Simulation summary

PBE run on ZnSnO3 (space group P2/c), aluminum-for-tin substitution (Al_Sn), doped with 12.5% aluminum finished: unit cell dimension a = 7.994 angstrom, b-axis length = 5.265 angstrom, c lattice constant = 5.405 angstrom, avg. dopant–NN distance (6 neighbors) = 2.030 angstrom, per-atom volume change ΔV/V0 = -2.801 %
PBE run on Sb3V3N8 (space group R3), C substituting for N (next to 3 V), 1 in 16 finished: unit cell dimension a = 10.02 angstrom, c lattice constant = 7.358 angstrom, avg. dopant–NN distance (3 neighbors) = 2.006 angstrom, per-atom volume change ΔV/V0 = 0.914 %
PBE run on GeSiO4 (space group C2221), N substituting for O (site 1 of 2), 6.25% N finished: unit cell dimension a = 7.238 angstrom, b-axis length = 7.209 angstrom, c lattice constant = 7.082 angstrom, avg. dopant–NN distance (2 neighbors) = 1.780 angstrom, per-atom volume change ΔV/V0 = 0.615 %
PBE run on CdZnSeTe (space group R3m) finished: unit cell dimension a = 4.368 angstrom, c lattice constant = 21.36 angstrom, density = 5.425 g/cm^3, mean NN distance = 2.578 angstrom, smallest interatomic separation = 2.479 angstrom
PBEsol run on CaLi2, (10-10)-oriented film, around 11 Å in thickness finished: unit cell dimension a = 6.129 angstrom, b-axis length = 10.01 angstrom, mean NN distance = 3.171 angstrom, thickness between the outermost atoms = 8.773 angstrom
PBEsol run on rutile IrO2 finished: unit cell dimension a = 4.479 angstrom, c lattice constant = 3.157 angstrom, density = 11.76 g/cm^3, mean NN distance = 1.956 angstrom, smallest interatomic separation = 1.956 angstrom; vs experimental value: a = 4.49, c = 3.14 Å (rutile), density = 11.72 g/cm³ (tetragonal)
PBEsol run on MgZnO2 (space group R-3m), nitrogen-for-oxygen substitution (N_O), 1 out of 14 finished: unit cell dimension a = 3.013 angstrom, c lattice constant = 14.61 angstrom, avg. dopant–NN distance (6 neighbors) = 2.109 angstrom, per-atom volume change ΔV/V0 = 0.466 %
PBE run on AlGaP2 (space group P3m1) finished: unit cell dimension a = 3.884 angstrom, c lattice constant = 12.77 angstrom, density = 3.158 g/cm^3, mean NN distance = 2.381 angstrom, smallest interatomic separation = 2.379 angstrom
PBE run on CaCo4O8 (space group R-3m), phosphorus-for-oxygen substitution (P_O) (site 2 of 2), 1 out of 16 finished: unit cell dimension a = 5.654 angstrom, c lattice constant = 16.43 angstrom, avg. dopant–NN distance (3 neighbors) = 2.229 angstrom, per-atom volume change ΔV/V0 = 0.324 %
PBEsol run on Co3Ni4Cu3 (space group P3m1), palladium-for-nickel substitution (Pd_Ni) (site 3 of 4), doped with 25% palladium finished: unit cell dimension a = 2.518 angstrom, c lattice constant = 20.39 angstrom, avg. dopant–NN distance (12 neighbors) = 2.581 angstrom, per-atom volume change ΔV/V0 = 5.042 %
PBE run on stishovite (SiO2), nitrogen-for-oxygen substitution (N_O), doped at 1 in 16, biaxially strained by +1% in the (001) plane finished: unit cell dimension a = 4.276 angstrom, c lattice constant = 2.692 angstrom, avg. dopant–NN distance (3 neighbors) = 1.823 angstrom, per-atom volume change ΔV/V0 = 0.535 %
PBEsol run on SiGe (space group P3m1) finished: unit cell dimension a = 3.914 angstrom, c lattice constant = 12.92 angstrom
PBEsol run on Hf3ZrN4 (space group Pm-3m), carbon-for-nitrogen substitution (C_N) (next to 6 Hf), 1 out of 16 finished: unit cell dimension a = 4.519 angstrom, avg. dopant–NN distance (6 neighbors) = 2.243 angstrom, per-atom volume change ΔV/V0 = 0.489 %
PBE run on Sn2CGe (space group Cm), B substituting for Sn (next to 1 C), 1 in 18 finished: unit cell dimension a = 12.92 angstrom, b-axis length = 3.859 angstrom, c lattice constant = 11.43 angstrom, average distance from the dopant site to its nearest neighbor = 1.562 angstrom, per-atom volume change ΔV/V0 = -3.974 %
LDA run on chalcopyrite CuGaSe2 finished: unit cell dimension a = 5.524 angstrom, c lattice constant = 11.00 angstrom, density = 5.764 g/cm^3, mean NN distance = 2.373 angstrom, smallest interatomic separation = 2.357 angstrom; vs experimental value: a = 5.61, c = 11 Å (chalcopyrite, 298 K), density = 5.56 g/cm³ (chalcopyrite)
LDA run on normal spinel MgGa2O4, bismuth-for-magnesium substitution (Bi_Mg), 1 out of 4 finished: unit cell dimension a = 8.440 angstrom, avg. dopant–NN distance (4 neighbors) = 2.195 angstrom, per-atom volume change ΔV/V0 = 6.678 %
PBEsol run on CsRbI2 (space group P4/mmm) finished: unit cell dimension a = 6.285 angstrom, c lattice constant = 4.441 angstrom
PBEsol run on MnS (space group R-3m) finished: unit cell dimension a = 3.582 angstrom, c lattice constant = 8.657 angstrom
PBEsol run on HfMoC (space group P31m), nitrogen-for-carbon substitution (N_C) (site 1 of 2), 1 out of 9 finished: unit cell dimension a = 5.368 angstrom, c lattice constant = 4.928 angstrom, avg. dopant–NN distance (6 neighbors) = 2.159 angstrom, per-atom volume change ΔV/V0 = -0.423 %
rVV10 run on Sc2Ge2Te5 (space group P-3m1), gallium-for-germanium substitution (Ga_Ge), 1 out of 8 finished: unit cell dimension a = 4.225 angstrom, c lattice constant = 17.28 angstrom, avg. dopant–NN distance (6 neighbors) = 3.063 angstrom, per-atom volume change ΔV/V0 = -0.217 %
r2SCAN run on CsCNS (space group Pnma), boron-for-carbon substitution (B_C), 1 out of 8 finished: unit cell dimension a = 8.068 angstrom, b-axis length = 6.307 angstrom, c lattice constant = 8.418 angstrom, average distance from the dopant site to its nearest neighbor = 1.319 angstrom, per-atom volume change ΔV/V0 = 0.251 %
r2SCAN run on Hf3S2Se2Te2, bismuth-for-tellurium substitution (Bi_Te) in a sheet, 1 out of 6 finished: unit cell dimension a = 3.736 angstrom, b-axis length = 19.73 angstrom, thickness between the outermost atoms = 4.002 angstrom, avg. dopant–NN distance (3 neighbors) = 3.008 angstrom, areal strain based on area per atom = -1.031 %
r2SCAN run on IrCo3Si4 (space group R3), Au substituting for Ir, 1 in 4 finished: unit cell dimension a = 6.353 angstrom, c lattice constant = 7.847 angstrom, avg. dopant–NN distance (13 neighbors) = 2.633 angstrom, per-atom volume change ΔV/V0 = 1.101 %
PBE run on Zr (space group Cmcm) finished: unit cell dimension a = 3.235 angstrom, b-axis length = 5.596 angstrom, c lattice constant = 5.170 angstrom, density = 6.474 g/cm^3, mean NN distance = 3.188 angstrom, mean bond length at the Zr site for 12-fold coordination = 3.211 angstrom; vs experimental value: Zr (hcp, P63/mmc): density = 6.49 g/cm³ (298 K)